With ωB97M-V/SMD//B3LYP-D4 with no outer waters, we obtain for Si(H2SiO4)(H3SiO4)(OH)2⁻ (aq) (tetrahedral, singlet, ligand bound by 2 O, protonated at O ×5; ligand, in any protonation state: silicate) a lowest Wiberg bond order from Si to the ligand's O of 0.72, a highest Wiberg bond order from Si to the ligand's O of 0.74, a lowest Wiberg bond order from Si to hydroxide of 0.74 and a highest Wiberg bond order from Si to hydroxide of 0.75.
Calculations on [SiO(H2SiO4)(H3SiO4)(OH)]²⁻ dissolved in water (tetrahedral, singlet, ligand bound by 2 O, protonated at O ×5; ligand, in any protonation state: silicate) with ωB97M-V/SMD//B3LYP-D4 with no outer waters yield a lowest Wiberg bond order from Si to the ligand's O of 0.63, a highest Wiberg bond order from Si to the ligand's O of 0.68, a Wiberg bond order from Si to oxo of 1.03 and a Wiberg bond order from Si to hydroxide of 0.70.